According to LDA+SOC, SrPtSb (P-6m2) has a calculated band gap of 0.0 eV.
According to PBEsol+SOC, SrAl$_2$S$_4$ (I422) has a calculated band gap of 3.7 eV.
At the HSE06 level, LaYRu2Ge2Si4 (Amm2) shows a calculated band gap of 0.0 eV.
According to HSE12s, RhMn (Pm-3m) (on the lattice of RhGa) has a calculated band gap of 0.0 eV.
Experimentally, GeTe (amorphous) has an optical gap of 0.7 eV (298 K, Tauc extrapolation, optical absorption). According to SCAN, GeTe (Cmc2$_1$) has a calculated band gap of 0.0 eV.
As measured, unstrained BN (zincblende, F-43m) has a band gap of 6.4 eV (300 K, indirect). At the HISS level, BN (F$\bar{4}$3m) ([001] axis strained uniaxially by +3.6%) shows a calculated band gap of 6.3 eV.
At the HSE06 level, CdPtSn$_2$O$_6$ (Cmmm) (P = 6 GPa) (remark: doubtful) shows a calculated band gap of 0.4 eV.
In the lab, CuAlS2 (I-42d) shows a band gap of 3.45 eV. At the HSEsol level, CuAlS$_2$ (P3m1) shows a calculated band gap of 0.9 eV.